DFT results

WOCl4 in I4
functional: rVV10
calculated minimum direct band gap: 1.884 eV

InGa2AlAs4 in P3m1
functional: PBEsol
calculated minimum direct band gap: 0.214 eV

RbNa2SbO4 in I-42m
functional: LDA
calculated minimum direct band gap: 2.692 eV

La2O3 in R-3c
functional: DD-r2SCANH
calculated minimum direct band gap: 6.320 eV
expt.: La2O3 (C-form, Ia-3): optical gap 5.6 eV (film, onset of strong absorption, UV absorption edge)

Cd4Zn3S5Te2 in R3m, biaxially strained by +0.5% in the (0001) plane
functional: HISS
calculated minimum direct band gap: 0.889 eV
elastic strain energy: 0.380 meV/atom
half-trace of the in-plane stress tensor (compression negative): 0.496 GPa

RbVCl6 in R-3
functional: PBEsol
calculated minimum direct band gap: 0.999 eV

Ba3S2Se in P-3m1
functional: HISS+SOC
calculated minimum direct band gap: 3.260 eV

monoclinic Ag2CO3, biaxially strained by +0.75% in the (010) plane
functional: vdW-DF3-opt1
calculated minimum direct band gap: 1.175 eV